| compound | symmetry | system | measured | theory | remark | heat of formation [eV per atom] |
|---|---|---|---|---|---|---|
| Pb4GeS2Se3 | R-3m, No. 166 | - | - | BEEF-vdW | doubtful: it includes the strain energy of another functional's geometry | -0.51 |
| IrSb3Se3S5 | Cm, No. 8 | - | - | r2SCAN+rVV10 | - | -0.32 |
| Pb7S3Se3Te | R3m, No. 160 | - | - | SevenNet-0 (machine-learned potential) | - | -0.54 |
| MgLi2SiS4 | Aem2, No. 39 | - | - | DFT (PBEsol) | - | -1.02 |
| Fe2Ru9Ag | P4/mmm | - | - | PET-OMat-S (machine-learned potential) | - | 0.29 |
| Au2CuGe4 | R-3m | - | - | DFT (r2SCAN) | - | 0.16 |
| Ta3NbRu3Co | Amm2, No. 38 | - | - | DFT (PBEsol) | - | -0.24 |
| URe2 | Fd-3m, No. 227 | - | - | DFT (PBEsol) | - | 0.15 |
| manganese disulfide | P-3m1, No. 164 | - | MnS2 (Pa-3): formation enthalpy -225.71 kJ/mol (298 K) | rev-vdW-DF2 | - | -0.69 |
| WTlCl6 | F-43m, No. 216 | - | - | DFT (PBEsol) | - | -0.95 |
| HgInPSe | R3m, No. 160 | - | - | r2SCAN+D3(BJ) | doubtful: it includes the strain energy of another functional's geometry | -0.33 |
| cesium tetrachloromanganate(II) | I4/mmm, No. 139 | - | Cs2MnCl4 (phase not stated): formation enthalpy -333.8 kcal/mol (298 K, solution calorimetry) | MACE-MPA-0 (machine-learned potential) | not the ground state | -1.76 |
| BaAsF | Cmcm, No. 63 | - | - | DFT (r2SCAN) | - | -2.60 |
| Co4Ga3Ge | R3 | - | - | hybrid DFT (HSE06) | doubtful: it includes the strain energy of another functional's geometry | -0.12 |
| La2CoPt3Ge4 | P-4m2, No. 115 | ferromagnetic | - | DFT (PBEsol) | - | -0.89 |
| ordered W0.75Mo0.25Si2 | Cmmm, No. 65 | - | - | DFT (PBEsol) | - | -0.48 |
| ZrTi2Pd5 | I4/mmm, No. 139 | - | - | DFT (r2SCAN) | - | -0.66 |
| HfTiRuCo | P4mm, No. 99 | - | - | DFT (r2SCAN) | - | -0.55 |
| Cs2Au2SeS5 | C2 | - | - | DFT (PBEsol) | - | -0.50 |
| Cr2Ir | Fd-3m, No. 227 | - | - | optB88-vdW | doubtful: it includes the strain energy of another functional's geometry | -0.12 |
| ZrMo2Se8 | P-3m1, No. 164 | - | - | rev-vdW-DF2 | - | -0.25 |
| V3ZnN2 | P63/mmc | - | - | hybrid DFT (HSE06) | doubtful: it includes the strain energy of another functional's geometry | -0.84 |
| ordered HgGeP0.5As1.5 | C2, No. 5 | - | - | r2SCAN+D3(BJ) | doubtful: it includes the strain energy of another functional's geometry | 0.02 |
| In2CN2O2 | P63/mmc | - | - | WC | - | -0.69 |